First-principles data

We ran HSE06 on r²SCAN geometries on a Ga atom (bonded to 5 O; to 4 O without the defect; 3.69 Å from the defect) at an O vacancy holding two H (charge 0; as two H on metals; the missing O was bonded to 1 In, 1 Ga and 2 Zn; nearest metals Ga at 1.9 Å, Zn at 2.1 Å, Zn at 3.1 Å, In at 3.3 Å and In at 3.4 Å) in melt-quenched amorphous InGaZnO₄ (quench rate 270 K/ps) (remark: such values missed their lab check; a learned potential made the glass; includes a lasting rearrangement of the glass) and found that its quadrupole coupling C_Q of ⁷¹Ga is 11.6 MHz.
When O diffusion into the Ni/Si-terminated NiSi(111) surface (axes b < a < c, the most weakly bound atom of an adsorbed layer of 5.2 O atoms/nm² (4 per cell), with the others left on the surface, from its most stable site on the surface to that up to 2.15 Å deep) is calculated with RPBE + harmonic transition-state theory on rescaled rev-vdW-DF2 geometries and vibrations (remark: not checked against measurements; the layer reconstructs the surface, and other reconstructions may be lower; rough, as the saddle is mainly a motion of other atoms; the saddle leads to a state with a displaced host atom), the log10 of the rate constant in s⁻¹ (200 °C) is -11.0, the log10 of the rate constant in s⁻¹ (300 °C) is -6.8 and the log10 of the rate constant in s⁻¹ (400 °C) is -3.8.
We ran transition-state theory with Eckart tunneling on PW6B95-D3(BJ)//ωB97X-D3(BJ) on the gas-phase protolysis Ir(EtCp)(chd) + N2H4 → Ir(NH2NH)(chd) + EtCpH (EtCpH: 1-ethylcyclopentadiene, chd: 1,3-cyclohexadiene) (remark: the same calculation in ωB97M-V missed its lab check on rates) and found that its log10 of the rate constant in cm³ molecule⁻¹ s⁻¹ (100 °C, high-pressure limit) is -37.4, its log10 of the rate constant in cm³ molecule⁻¹ s⁻¹ (200 °C, high-pressure limit) is -32.5, its log10 of the rate constant in cm³ molecule⁻¹ s⁻¹ (300 °C, high-pressure limit) is -29.3 and its log10 of the rate constant in cm³ molecule⁻¹ s⁻¹ (400 °C, high-pressure limit) is -27.1.
We ran RPBE ΔSCF on r²SCAN+rVV10 geometries on a Si atom (in Cl2HSi; bonded to H and 2 Cl, and to Ta of the surface) of reacted SiHCl3 (split into Cl2HSi (on Ta) and Cl (on Ta)) on bare, distorted (100) surface of cubic TaN (coverage 0.65 × 10¹⁴ cm⁻²) (remark: its lab check passed, but had no case like this; the thin slab distorts; the surface is metastable, as it has a lower form; the slab is probably too thin, so it may be 0.4 eV off; other products may be lower) and found that its core-level Si 2p3/2 binding energy (from the Fermi level, calibrated to one measured line) is 101.36 eV.